Computed values

r²SCAN+D3(BJ)-ATM gives the (010) surface of Rh5Cu (space group C2/m) (3.8 Å film) a density of states within about 0.2 eV of the Fermi level of 1.898 states/eV per atom.
HSE06 gives the (11-20) surface of LiSnS2 (space group R-3m) (9.4 Å film) a density of states within about 0.2 eV of the Fermi level of 0.140 states/eV per atom.
GGA-PBEsol predicts that the (110) facet of TiCoNiGa (space group F-43m) (8.2 Å film) has a density of states within about 0.2 eV of the Fermi level of 0.813 states/eV per atom and a largest spin moment on one atom of 0.000 μB.
HSE06 gives RhNiCuZn (space group F-43m) a density of states within about 0.2 eV of the Fermi level of 0.634 states/eV per atom and a mean Fermi velocity of 4.653 10⁵ m/s.
r²SCAN+D3(BJ) predicts that a sheet of Ta2Mo3S5Se5 (space group Cm) (1 layer) has a density of states within about 0.2 eV of the Fermi level of 0.393 states/eV per atom.
HSE06 predicts that a (0001) surface slab of Pt2AuSn4 (about 9 Å thick (on the ordered crystal's own axes), with Al for the outermost Sn) (remark: doubtful) has a density of states within about 0.2 eV of the Fermi level of 0.463 states/eV per atom.
r²SCAN gives the (010) facet of Pd5Te (space group C2/m) (11.9 Å film) a density of states within about 0.2 eV of the Fermi level of 0.589 states/eV per atom.
HSE06 predicts that the (010) facet of TiCoAs (space group Pnma) (3.7 Å film) has a density of states within about 0.2 eV of the Fermi level of 0.675 states/eV per atom.